Computed values

compound  space group  case  theory  remark  result
ferroelectric orthorhombic HfO2  -  hafnium vacancy, spin state with total moment 0 μB for defect charge -2 and 1 μB for defect charge -3, metastable form of the defect at charge -2  HSE06  a lower electronic state was found; one charge is never the lowest (negative U); the carrier changes its orbital on the way; one vibration describes it poorly; such barriers missed their lab check, and real ones can be far lower  ΔE_b for hole capture, q = -3 (classical, from potential energy curves along the configuration coordinate) 0.15 eV
InGaZnO4  P2/m  phosphorus substituting for oxygen, with an ordered cation distribution, O site with local environment 3 In + 1 Zn, mean neighbour distance 2.12 Å, net spin moment 0 μB when the charge is +7 and 1 μB when it is +6, in a metastable geometry when it is +6  HSE06  it has rearranged away from the named sites; one charge is never the lowest (negative U); an unsure charge correction; from an extrapolated curve; such barriers missed their lab check, and real ones can be far lower  classical barrier to electron trapping by the defect in charge state +7, from configuration-coordinate curves 0.01 eV; nonradiative electron capture barrier in the Marcus approximation, charge state +7 before capture 0.00 eV; E_b (Marcus), hole capture, q = +6 0.10 eV
corundum (Al2O3)  -  interstitial cobalt, net magnetization 3 μB (q = +2), 2 μB (q = +1)  HISS  such barriers missed their lab check, and real ones can be far lower  ΔE_b for hole capture, q = +1 (classical, from potential energy curves along the configuration coordinate) 1.62 eV; E_b (Marcus), hole capture, q = +1 1.60 eV
β-Si3N4  P63/m  interstitial O, net spin 1 μB at charge +1 and 0 μB at charge 0, in a metastable form at charge 0  DD-r2SCAN  from an extrapolated curve; such barriers missed their lab check, and real ones can be far lower  ΔE_b for hole capture, q = 0 (classical, from potential energy curves along the configuration coordinate) 0.03 eV
alpha-quartz SiO2  P3_221  interstitial lithium, net magnetization 0 μB (q = +1), 1 μB (q = 0)  DD-r2SCAN  one charge is never the lowest (negative U); from an extrapolated curve; such barriers missed their lab check, and real ones can be far lower  classical barrier to electron trapping by the defect in charge state +1, from configuration-coordinate curves 0.29 eV; nonradiative electron capture barrier in the Marcus approximation, charge state +1 before capture 0.28 eV
Si  -  interstitial scandium, net magnetization 2 μB (q = +1), 3 μB (q = 0)  DD-r2SCAN  the spin is unsure; from an extrapolated curve; such barriers missed their lab check, and real ones can be far lower  classical barrier to electron trapping by the defect in charge state +1, from configuration-coordinate curves 0.26 eV
monoclinic ZrO2  -  tellurium substituting for oxygen, oxygen site having 4 zirconium neighbours, mean distance 2.21 Å, excess of spin-up over spin-down worth 1 μB at charge +5 and 0 μB at charge +4, charge +4 relaxed to a metastable form  DD-r2SCAN  it has rearranged away from the named sites; one charge is never the lowest (negative U); an unsure charge correction; the host also self-traps holes; such barriers missed their lab check, and real ones can be far lower  ΔE_b for hole capture, q = +4 (classical, from potential energy curves along the configuration coordinate) 0.21 eV; E_b (Marcus), hole capture, q = +4 0.15 eV
GaN  -  niobium substituting for gallium, net magnetization 0 μB (q = +2), 1 μB (q = +1)  HISS  from an extrapolated curve; such barriers missed their lab check, and real ones can be far lower  classical barrier to electron trapping by the defect in charge state +2, from configuration-coordinate curves 0.22 eV
β-Ga2O3  C2/m  C on O's site, on the O site with 3 Ga neighbours at a mean 1.87 Å, net spin 0 μB at charge +2 and 1 μB at charge +1, in a metastable form at charge +2  r²SCAN  one charge is never the lowest (negative U); a lower electronic state was found; the host also self-traps holes; such barriers missed their lab check, and real ones can be far lower  ΔE_b for hole capture, q = +1 (classical, from potential energy curves along the configuration coordinate) 0.11 eV; E_b (Marcus), hole capture, q = +1 0.12 eV
4H-SiC  P6_3mc  selenium substituting for carbon, h configuration on the C sublattice, M(q = +2) = 0 μ_B, M(q = +1) = 1 μ_B  HISS  from an extrapolated curve; such barriers missed their lab check, and real ones can be far lower  classical barrier to electron trapping by the defect in charge state +2, from configuration-coordinate curves 0.11 eV; nonradiative electron capture barrier in the Marcus approximation, charge state +2 before capture 0.01 eV; E_b (Marcus), hole capture, q = +1 2.23 eV
zinc-blende SiGe  F-43m  interstitial C, an ordered alloy, net spin 1 μB at charge +1 and 0 μB at charge 0  HISS  such barriers missed their lab check, and real ones can be far lower  classical barrier to electron trapping by the defect in charge state +1, from configuration-coordinate curves 0.97 eV; nonradiative electron capture barrier in the Marcus approximation, charge state +1 before capture 1.04 eV; ΔE_b for hole capture, q = 0 (classical, from potential energy curves along the configuration coordinate) 0.23 eV; E_b (Marcus), hole capture, q = 0 0.17 eV
MgO  -  sulfur substituting for oxygen, net magnetization 0 μB (q = +4), 1 μB (q = +3)  HISS  a lower electronic state was found; one charge is never the lowest (negative U); an unsure charge correction; one vibration describes it poorly; from an extrapolated curve; such barriers missed their lab check, and real ones can be far lower  classical barrier to electron trapping by the defect in charge state +4, from configuration-coordinate curves 1.44 eV